{"formula": "wurtzite AlAs", "case": "+1.5% [1-100] uniaxial strain, lateral dimensions fixed", "xc": "LDA", "average nearest-neighbor distance [Å]": 2.453, "shortest Al–neighbor distance in the first coordination shell [Å]": 2.453, "maximum first-shell bond length around aluminum [Å]": 2.461}
{"formula": "tetragonal ordered PbZr0.5Ti0.5O3", "sg": "P4mm, tetragonal", "xc": "PBE", "mean atomic volume [A^3/atom]": 14.3}
{"formula": "orthorhombic Ba2BiTaO6", "sg": "Amm2, orthorhombic", "xc": "LDA", "remark": "doubtful: it includes the strain energy of another functional's geometry", "formation energy [eV/atom]": -2.72}
{"formula": "orthorhombic ordered Hg0.25Zn0.75Se0.5Te0.5", "sg": "Pmm2, orthorhombic", "case": "(001) plane strained biaxially by +1%", "xc": "Stillinger-Weber (force field)", "mean atomic volume [A^3/atom]": 27.0}
{"formula": "orthorhombic ordered Zr0.5Ti0.5O2", "sg": "Pmn21, orthorhombic", "xc": "PBE", "unit cell dimension a [Å]": 3.141, "length of lattice vector b [Å]": 9.540, "lattice constant c [Å]": 4.756, "crystal density [g/cc]": 4.732, "average nearest-neighbor distance [Å]": 2.002, "shortest Ti–neighbor distance in the first coordination shell [Å]": 1.924, "experimental value": "Zr0.5Ti0.5O2 (orthorhombic, Pbcn): density = 5.15 g/cm³ (theoretical density from unit cell)"}
{"formula": "monoclinic MgInSe2I", "sg": "P2/m, monoclinic", "xc": "PBEsol", "lowest Γ-point phonon frequency excluding acoustic modes (imaginary reported as negative) [cm-1]": 31.50}
{"formula": "In3GaScN5", "sg": "R3m", "xc": "PBE", "harmonic mean of the directional hole effective masses [m_0]": 0.481}
{"formula": "HfZrTiN3", "sg": "P3m1", "xc": "PBEsol", "unit cell dimension a [Å]": 3.136, "lattice constant c [Å]": 7.639, "crystal density [g/cc]": 9.177, "average nearest-neighbor distance [Å]": 2.191, "shortest Ti–neighbor distance in the first coordination shell [Å]": 2.140, "maximum first-shell bond length around titanium [Å]": 2.183}
{"formula": "tetragonal VTiCN", "sg": "P4/mmm, tetragonal", "xc": "GFN1-xTB (tight binding)", "remark": "without LO-TO splitting", "ω_max(Γ) [cm-1]": 584}
{"formula": "SrCaRu2O6", "sg": "Imm2", "xc": "PBE", "remark": "doubtful", "mean atomic volume [A^3/atom]": 12.2}
{"formula": "Ge3Ga2Te6", "sg": "R3m", "case": "+2% biaxial strain in the (0001) plane", "xc": "rev-vdW-DF2", "density of electronic states g(E) within roughly 0.4 eV on either side of the Fermi level [states/eV per atom]": 0.345, "strain energy [meV atom⁻¹]": 5.186, "mean biaxial stress (tension positive) [GPa]": 1.522}
{"formula": "hexagonal ScInO3", "sg": "P63/mmc, hexagonal", "case": "under biaxial strain of +3% in the (10-10) plane, other dimensions fixed", "xc": "PBEsol", "remark": "doubtful", "strain energy [meV atom⁻¹]": 22.39}